Simulation summary

Formula	Case	Functional	Shortest nonbonded H···F distance between adsorbate H and surface F [Å]	Maximum adsorption-induced I–H bond length change [Å]
HI precursor or reactant on a fluorinated α-Al₂O₃(0001) surface with 15.3 bridging fluorine atoms per nm²	coverage 0.73 per nm², intact	r²SCAN+rVV10	2.48	0.000